gaseous GeMe3(CF3), name: trimethyl(trifluoromethyl)germane
functional: ωB97X-D3(BJ)
shortest Ge-C distance (center to ligand): 1.942 Å
longest Ge-C distance (center to ligand): 2.009 Å
smallest C-Ge-C angle: 106 degrees
largest C-Ge-C angle: 113 degrees

gaseous GeMe3(acac)⁻, doublet, anion of: (acetylacetonato)trimethylgermane
functional: ωB97X-D3(BJ)
remark: the ion is at best metastable
shortest Ge-C distance (center to ligand): 1.972 Å
longest Ge-C distance (center to ligand): 2.028 Å
shortest Ge-O distance (center to ligand): 1.849 Å
longest Ge-O distance (center to ligand): 2.099 Å
smallest C-Ge-C angle: 97 degrees
largest C-Ge-C angle: 121 degrees

gaseous GeMe3(NHtBu)
functional: PBE0-D3(BJ)
shortest Ge-C distance (centre to ligand): 1.947 Å
longest Ge-C distance (centre to ligand): 1.957 Å
Ge-N distance (centre to ligand): 1.846 Å
intrinsic atomic orbital charge on the central Ge: 1.11 e
Bader charge on the central Ge: 1.76 e